HfNbSe4 (space group P2/m) by GGA-PBEsol → density of states within about 0.2 eV of the Fermi energy 0.412 states/eV per atom
MnVBi2 (space group P-3m1) by GGA-PBE → density of states within about 0.2 eV of the Fermi energy 0.925 states/eV per atom, ⟨v_F⟩ 2.717 10⁵ m/s, spin polarisation near the Fermi level 43.50 %, largest atomic spin magnetic moment 3.390 μ_B
D022 VAl3 (space group I4/mmm), (100) surface, 3.8 Å film by r²SCAN → density of states within about 0.2 eV of the Fermi energy 0.670 states/eV per atom, spin polarisation near the Fermi level -4.77 %, largest atomic spin magnetic moment 1.976 μ_B
monoclinic Br2 Pt1 Sb2 Zr1 (space group Pm) by GGA-PBE → density of states within about 0.2 eV of the Fermi energy 0.419 states/eV per atom
trigonal Se1 Te1 Zr1 (space group P3m1) by PBE+D3(BJ) → density of states within about 0.2 eV of the Fermi energy 0.258 states/eV per atom, ⟨v_F⟩ 4.264 10⁵ m/s
monoclinic Fe2 Ni1 Pt1 (space group C2/m) by GGA-PBE → density of states within about 0.2 eV of the Fermi energy 0.851 states/eV per atom, ⟨v_F⟩ 3.151 10⁵ m/s, spin polarisation near the Fermi level -59.57 %, largest atomic spin magnetic moment 2.788 μ_B
TiW7 (space group Cmmm), (010) surface, 8.9 Å film by r²SCAN → density of states within about 0.2 eV of the Fermi energy 0.845 states/eV per atom
γ-TiCu, (100) facet, thickness t = 7.8 Å by GGA-PBE → density of states within about 0.2 eV of the Fermi energy 0.993 states/eV per atom
NiSi2 (space group Fm-3m), (111) surface, 12.6 Å film by DFT-LDA → density of states within about 0.2 eV of the Fermi energy 0.325 states/eV per atom
rock-salt ZrN (space group Fm-3m), (001) facet, thickness t = 13.8 Å by GGA-PBE → density of states within about 0.2 eV of the Fermi energy 0.308 states/eV per atom
monoclinic Ge1 Si1 Ti1 (space group P2₁/c), (010) facet, thickness t = 7.3 Å by GGA-PBEsol → density of states within about 0.2 eV of the Fermi energy 0.791 states/eV per atom
monoclinic Co4 Fe2 Ni1 (space group C2/m), (100) facet, thickness t = 14.9 Å by GGA-PBEsol → density of states within about 0.2 eV of the Fermi energy 1.062 states/eV per atom, spin polarisation near the Fermi level -65.26 %, largest atomic spin magnetic moment 2.651 μ_B
cubic Hg1 Y1 (space group Pm-3m), (110) facet, thickness t = 15.6 Å by WC → density of states within about 0.2 eV of the Fermi energy 1.152 states/eV per atom
rock-salt InN (space group Fm-3m), (001) surface, 11.8 Å film by PBE+SOC → density of states within about 0.2 eV of the Fermi energy 0.096 states/eV per atom
ullmannite-type PdSbS (space group P213), (001) surface, 6.3 Å film by r²SCAN+rVV10 → density of states within about 0.2 eV of the Fermi energy 0.431 states/eV per atom
SrAl4 (space group I4/mmm), (100) surface, 4.5 Å film by RPBE (remark: doubtful) → density of states within about 0.2 eV of the Fermi energy 0.601 states/eV per atom
PdNiGeSi, (010) film, about 12 Å thick (on the ordered crystal's own axes), with Pt for the outermost Ge by GGA-PBE → density of states within about 0.2 eV of the Fermi energy 0.501 states/eV per atom
monoclinic Se4 Sn1 V1 (space group C2/m) by DFT-LDA → density of states within about 0.2 eV of the Fermi energy 0.606 states/eV per atom, spin polarisation near the Fermi level 11.94 %, largest atomic spin magnetic moment 0.385 μ_B
WGeSi (space group Cmmm), (010) surface, 4.0 Å film by r²SCAN → density of states within about 0.2 eV of the Fermi energy 0.948 states/eV per atom
tetragonal In1 Pb4 Te5 (space group I4/mmm), (100) facet, thickness t = 4.5 Å by GGA-PBEsol (remark: doubtful) → density of states within about 0.2 eV of the Fermi energy 0.133 states/eV per atom
orthorhombic ordered W₀.₅Mo₀.₅Si₂ (space group Cmme), (110) facet, thickness t = 7.9 Å by rev-vdW-DF2 → density of states within about 0.2 eV of the Fermi energy 0.431 states/eV per atom
rhombohedral Ge1 In2 Te4 (space group R3m), 2D sheet, 2-layer stack by rev-vdW-DF2 → density of states within about 0.2 eV of the Fermi energy 0.266 states/eV per atom
TiPtSe2Te2 (space group Pm), sheet, 1 layer by r²SCAN+rVV10 → density of states within about 0.2 eV of the Fermi energy 0.259 states/eV per atom
rhombohedral ordered Zr₀.₅Ti₀.₅Ge (space group R-3m), (11-20) facet, thickness t = 7.6 Å by revPBE → density of states within about 0.2 eV of the Fermi energy 0.767 states/eV per atom
cubic ordered Ca₀.₇₅Sr₀.₂₅ (space group Pm-3m) by GGA-PBEsol → density of states within about 0.2 eV of the Fermi energy 1.253 states/eV per atom
WMoC2 (space group P-3m1), (10-10) surface, 10.1 Å film by revPBE → density of states within about 0.2 eV of the Fermi energy 0.390 states/eV per atom
rhombohedral Pt1 Te1 (space group R-3m) by PBE+D3(BJ) → density of states within about 0.2 eV of the Fermi energy 0.480 states/eV per atom, ⟨v_F⟩ 8.214 10⁵ m/s
Pd3 Pt2, (100) thin film, t_film ≈ 8 Å, surface ∥ parent {211}_cubic, outermost Pd → Ru by GGA-PBEsol → density of states within about 0.2 eV of the Fermi energy 1.615 states/eV per atom, spin polarisation near the Fermi level -9.71 %, largest atomic spin magnetic moment 1.002 μ_B
trigonal Cu1 Ga1 S2 (space group P3m1) by DFT-LDA → density of states within about 0.2 eV of the Fermi energy 0.109 states/eV per atom
AgCuSn (space group I4/mmm), (001) surface, 19.2 Å film by GGA-PBE → density of states within about 0.2 eV of the Fermi energy 0.328 states/eV per atom
monoclinic Hf1 Ta1 Te4 (space group P2/m), 2D sheet, 2-layer stack by DFT-LDA → density of states within about 0.2 eV of the Fermi energy 0.537 states/eV per atom
orthorhombic Hf1 N1 Ti1 (space group Cmmm), (100) facet, thickness t = 10.4 Å by GGA-PBEsol → density of states within about 0.2 eV of the Fermi energy 0.659 states/eV per atom